DFT results

Q: What does RPBE give for CoSi [P213] (B20 structure, in shear on (001) along [110], other stresses relaxed) (remark: the same calculation in r2SCAN missed its lab check)?
A: The theoretical shear strength at the first true-stress peak is 19.8 GPa.

Task: estimate the DFT-r2SCAN result for RuSi [Pm-3m] (under a constant hydrostatic pressure of 4 GPa, in shear on (110) along [001], other stresses relaxed, stress and strain counted from the hydrostatic state) (remark: not checked against measurements; in r2SCAN an instability sets in before the peak).
Answer: theoretical shear strength at the first true-stress peak 18.6 GPa and engineering shear strain γ_m corresponding to the stress maximum 28 %